Calculated properties

Compound; Symmetry; Case; Method; Highest direction-averaged electron power factor (PF), modelled by a fit to full matrix elements [μW/(cm K²)]
RbCdCl3; Pnma; carriers: electrons; a model fitted to full electron-phonon transport (PBEsol, on bands fitted to HSE06's); 1.4
indium gallium nitride (In2GaN3); Cmc2_1; carriers: electrons; a model fitted to full electron-phonon transport (PBEsol, on bands fitted to HSE06's); 18